The band of the bend of CH bonded to two C and Hf (the 5th highest in wavenumber of 7 such; one mode per cell) at the reacting site after the step O-H* + Hf(MeCp)2Me(OMe) → O-Hf(MeCp)Me(OMe)* + MeCpH on α-cristobalite SiO2(101) surface with 4.9 single silanol groups per nm² (1.6 nm² cell) was studied in DFT (PBEsol) (remark: not checked against measurements; the product may have lower forms; rough, from few k-points), where its per-cell infrared absorption intensity summed over x and y in the surface plane equals 15 km/mol.